Formula; Symmetry; Case; Theory; n-type Seebeck coefficient S (10¹⁹ cm⁻³, 300 K, CRTA) [μV/K]; Transport effective mass at an electron density of 10¹⁹ cm⁻³ and 300 K [m_0]; Fermi surface complexity factor at an electron concentration of 10¹⁹ cm⁻³ and 300 K; Maximum n-type power factor at 300 K (τ = 10 fs) [μW/(cm K²)]; Best-axis power factor S²σ at optimal electron doping at 300 K for a relaxation time of 10 fs [μW/(cm K²)]; Thermoelectric power factor (PF) anisotropy ratio, best/worst axis, with electron doping optimized for the best axis (T = 300 K)
K5AuI4; I4/mmm; temperature: 300, bands: hse06, doping: 19; Boltzmann transport at a constant relaxation time (r2SCAN's bands fitted to HSE06's, with spin-orbit coupling); -327; 0.65; 2.7; 7.9; 11.8; 1000